Simulation summary

We ran DFT-PBEsol on YTiFe4 (F-43m) (using the YHfFe4 cell parameters) (remark: doubtful) and found that its density of states within about 0.2 eV of the Fermi energy is 0.734 states/eV per atom, its spin polarization near EF is 11.14 % and its maximum spin magnetic moment on a single atom is 1.948 μB.
When GaB3N2As2 (R3m) is calculated with LAK, the density of states within about 0.2 eV of the Fermi energy is 0.030 states/eV per atom.
When CuNi (P-6m2) (under an applied pressure of 2.5 GPa) is calculated with DFT-PBE (remark: doubtful), the density of states within about 0.2 eV of the Fermi energy is 0.859 states/eV per atom, the spin polarization near EF is -20.43 % and the maximum spin magnetic moment on a single atom is 0.164 μB.
We ran DFT-r2SCAN on HfZr2N3 (I4/mmm) and found that its density of states within about 0.2 eV of the Fermi energy is 0.303 states/eV per atom.
We ran DFT-r2SCAN on Nb4N (Pm-3m) and found that its density of states within about 0.2 eV of the Fermi energy is 0.901 states/eV per atom.
We ran DFT-PBEsol on NbTaV2Si4 (Pmmm) (under an applied pressure of 16 GPa) and found that its density of states within about 0.2 eV of the Fermi energy is 0.577 states/eV per atom.
When BaCo2PAs (I4mm) is calculated with DFT (LDA), the density of states within about 0.2 eV of the Fermi energy is 0.905 states/eV per atom and the maximum spin magnetic moment on a single atom is 0.000 μB.
We ran DFT-r2SCAN on HfNb (P21/m) (using the TaNb cell parameters) and found that its density of states within about 0.2 eV of the Fermi energy is 1.230 states/eV per atom and its mean carrier speed at the Fermi energy is 3.499 10⁵ m/s.
When WRuO4 (Cmmm) (-2.25% biaxial strain in the (100) plane, other dimensions held) is calculated with DFT-PBEsol, the density of states within about 0.2 eV of the Fermi energy is 0.434 states/eV per atom, the E_strain is 25.38 meV atom⁻¹ and the mean in-plane stress (negative in compression) is -17.62 GPa.
We ran SCAN on HfMoN2 (P-6m2) and found that its density of states within about 0.2 eV of the Fermi energy is 0.392 states/eV per atom and its mean carrier speed at the Fermi energy is 4.516 10⁵ m/s.
We ran DFT-PBE on fcc Cu and found that its density of states within about 0.2 eV of the Fermi energy is 0.298 states/eV per atom and its mean carrier speed at the Fermi energy is 10.89 10⁵ m/s.
When BaTi2HfO6 (R32) is calculated with DFT-r2SCAN, the density of states within about 0.2 eV of the Fermi energy is 0.299 states/eV per atom, the spin polarization near EF is 85.93 % and the maximum spin magnetic moment on a single atom is 0.605 μB.
We ran DFT-PBEsol on NaCl-type GaP and found that its density of states within about 0.2 eV of the Fermi energy is 0.528 states/eV per atom, its mean carrier speed at the Fermi energy is 8.390 10⁵ m/s and its relative energy vs. the sphalerite-type polymorph is 347.2 meV atom⁻¹.
When Pt (Fm-3m) is calculated with WC, the density of states within about 0.2 eV of the Fermi energy is 1.783 states/eV per atom and the mean carrier speed at the Fermi energy is 4.367 10⁵ m/s.
When SnS2 (Fm-3m) is calculated with DFT-PBE, the density of states within about 0.2 eV of the Fermi energy is 0.932 states/eV per atom.
When CoFe (Cmmm) (+0.5% uniaxial strain along [001]) is calculated with SCAN, the density of states within about 0.2 eV of the Fermi energy is 0.483 states/eV per atom, the mean carrier speed at the Fermi energy is 5.724 10⁵ m/s, the spin polarization near EF is -43.56 %, the maximum spin magnetic moment on a single atom is 2.783 μB, the E_strain is 0.083 meV atom⁻¹ and the σ (uniaxial, tension positive) is 1.593 GPa. In the lab, unstrained CoFe (Pm-3m) shows an ordered moment of 2.8 μB (for Fe, ordered alloy, approximate, neutron diffraction and magnetization).
We ran DFT-PBEsol on Co2PtPd (Pmmm) and found that its density of states within about 0.2 eV of the Fermi energy is 1.236 states/eV per atom, its mean carrier speed at the Fermi energy is 2.839 10⁵ m/s, its spin polarization near EF is -70.56 % and its maximum spin magnetic moment on a single atom is 1.946 μB.
When LiTi3S6 (P-3m1) (+3% biaxial strain in the (0001) plane, other dimensions held) is calculated with DFT-r2SCAN, the density of states within about 0.2 eV of the Fermi energy is 0.446 states/eV per atom.
When Zr4C3 (R-3m) is calculated with DFT-PBEsol, the density of states within about 0.2 eV of the Fermi energy is 0.430 states/eV per atom.
When HfTi2V2N5 (R3m) (+0.8% biaxial strain in the (0001) plane) is calculated with DFT-PBE, the density of states within about 0.2 eV of the Fermi energy is 0.625 states/eV per atom, the E_strain is 1.698 meV atom⁻¹ and the mean in-plane stress (negative in compression) is 3.331 GPa.
We ran DFT-PBE on MgVPBr (Pmm2) and found that its density of states within about 0.2 eV of the Fermi energy is 0.616 states/eV per atom, its mean carrier speed at the Fermi energy is 2.297 10⁵ m/s, its spin polarization near EF is 96.01 % and its maximum spin magnetic moment on a single atom is 3.209 μB.
When Cd2MoSiO6 (Fm-3m) is calculated with DFT (LDA), the density of states within about 0.2 eV of the Fermi energy is 0.437 states/eV per atom, the spin polarization near EF is 19.69 % and the maximum spin magnetic moment on a single atom is 0.805 μB.
We ran DFT (LDA) on VWCN (P3m1) and found that its density of states within about 0.2 eV of the Fermi energy is 0.214 states/eV per atom and its mean carrier speed at the Fermi energy is 2.762 10⁵ m/s.
We ran DFT-PBE on NiSi (Pm-3m) (on the lattice of NiGa) and found that its density of states within about 0.2 eV of the Fermi energy is 0.416 states/eV per atom and its maximum spin magnetic moment on a single atom is 0.000 μB.